Simulation summary

| Crystal | Space group | Method | Heat of formation [eV atom⁻¹] |
|---|---|---|---|
| Mg3PbSe4 | Pm-3m | DFT (LDA) | -0.99 |